Within DFT (r2SCAN), Pd3Pt2Al intermetallic (Cmmm, orthorhombic) is found to have a closest Pd–Pd contact distance of 2.70 Å, a shortest Pd–Al bond length of 2.71 Å and a shortest Pt–Al bond length of 2.71 Å.